Simulation summary

## rhombohedral cadmium bromide (CdBr2) (R-3m)
HSE12s results
calculated band gap: 4.2 eV

## Li4Nb4SO7 (Cm)
DFT-PBEsol results
volume: 10 Å³/atom

## monoclinic FeAu5 (C2/m)
DFT (r2SCAN) results
net magnetic moment: 0.5 μB/atom

## rhombohedral Sn3P4 (R-3m), neutral V_Sn defect (6-fold site), 28-atom simulation cell
hybrid DFT (HSE06) results
density of states within about 0.4 eV of the Fermi level: 0.338 states/eV per atom